Calculated properties

At the DD-r²SCANH level, S_O (next to 1 Bi and 2 Mg) in monoclinic MgBi2O4 [C2/m] (1/16 substitution) shows a calculated widest band gap in the vicinity of the Fermi level of 3.554 eV and a calculated highest occupied to lowest unoccupied eigenvalue gap of 3.554 eV. At the r2SCAN level, tetragonal VWO5 [P4/n] shows a strong-absorption onset (α = 10 μm⁻¹) of 2.698 eV, a spectral reflectance at 589 nm of 16.94 %, a real refractive index (589 nm) of 2.394, an extinction coefficient k at 589 nm of 0.097, a real refractive index (193 nm) of 1.757 and an extinction coefficient k at 193 nm of 1.544. At the TM level, SrRu2GeAs [I4mm] shows a DOS near E_F (about ±0.4 eV) of 0.501 states/eV per atom. According to r2SCAN, triclinic Ag7Al3 [P1] has a length of lattice vector a of 3.991 Å, a b lattice parameter of 4.075 Å and a c of 10.41 Å. According to HSE06, V_Sr^0 (12-fold site) in triclinic SrLaO [P-1] (relative to the pure elements, supercell of 36 atoms) (remark: doubtful: it includes the strain energy of another functional's geometry) has a ΔE_f of 1.1 eV. According to HISS, rhombohedral Ca2AuO2Cl [R-3m] has a V/N of 19 Å³/atom. At the r²SCAN+D3(BJ) level, MoW3ReS9Te [Cm] shows an average distance between Mo and its 4 nearest neighbours of 2.403 Å and an average distance between W and its 4 nearest neighbours of 2.405 Å. At the r2SCAN level, orthorhombic LuNiAl2 [Cmcm] shows an enthalpy of formation of -0.7 eV per atom.